DFT results

Sc6Co3AsP2 in C2 (at 10 GPa) was studied in PBEsol+DMFT, where its calculated electronic band gap equals 0.00 eV. tetragonal CTe2 in P4_2/mnm, no. 136 (pressure: 2 GPa) was studied in r2SCAN+D3(BJ)-ATM, where its calculated electronic band gap equals 0.19 eV. Within r²SCAN, Mg2Sn2P3Sb in C2 is found to have a calculated density of 3.839 g/cm3, a mean nearest-neighbor separation of 2.564 Å, a length of lattice vector a of 13.22 Å, a lattice parameter b of 6.015 Å, a lattice parameter c of 6.102 Å and a conventional unit cell angle β of 116.8 degrees. orthorhombic Nb3VCr2Co2 in Cmcm, no. 63 was studied in PBEsol, where its mean atomic volume equals 13.4 Å³ per atom. Within HSE06, rhombohedral MgY2Ni9 in R3m, no. 160 (biaxially strained by +0.75% in the (10-10) plane) is found to have a calculated electronic band gap of 0.00 eV. CoNi5Cu4 in P4/mmm (-2.4% uniaxial strain along [100], other dimensions held) was studied in CHGNet 0.3.0 (machine-learned potential), where its strain-induced change in total energy equals 5.929 meV per atom and its σ_uniaxial (tensile > 0) equals -7.231 GPa. Within r²SCAN, Rh2Cu7 in P-31m is found to have a formation energy of 0.00 eV atom⁻¹. Within HSE06, trigonal Li2TeF6 in P312, no. 149 is found to have a calculated density of 3.852 g/cm3 and a mean nearest-neighbor separation of 2.064 Å. Within PET-OMat-S (machine-learned potential), cubic FeCr2S4 in Fd-3m, no. 227 (uniaxially strained by -0.5% along [001]) is found to have a strain-induced change in total energy of 0.117 meV per atom and a σ_uniaxial (tensile > 0) of -0.394 GPa. trigonal Mg2Au2AsSb in P3m1, no. 156 was studied in MACE-MPA-0 (machine-learned potential), where its lowest optical-branch frequency at the BZ center (negative for an imaginary mode) equals 33.70 cm-1. Within PBEsol, trigonal Cr2AsTe6 in P-31m, no. 162 (in the Cr2SbTe6 lattice) is found to have a density of electronic states g(E) within roughly 0.2 eV on either side of the Fermi level of 0.571 states/eV per atom, a spin polarization P close to the Fermi level of -8.05 %, a maximum local spin moment of 2.623 μ_B, a MAE (positive for easy axis) of -0.121 meV per atom, a uniaxial magnetocrystalline anisotropy constant Ku (positive for easy axis) of -0.731 MJ/m³ and an orbital moment of the most magnetic element of 0.011 μ_B. Within PBEsol, monoclinic Na2CN2 in C2/m, no. 12 is found to have an effective mass of electrons of 0.70 m0.